Calculated properties

compound  space group  theory  result  observed
Mg2Si  Fm-3m  DFT-LDA  computed band gap 0.28 eV  band gap = 0.77 eV (cubic)
BeCd3SeTe3  Cm  DFT (PBEsol)  transverse wave speed cT in a polycrystalline solid 1.709 km/s; elastic Debye temperature θD 185.3 K  -
CNb2SeTe  Cm  DFT-LDA  DOS within ~0.4 eV of EF 0.280 states/eV per atom  -
CrMn2Ta2Ti  C2/m  BLYP  net spin moment 0.23 Bohr magnetons per atom  -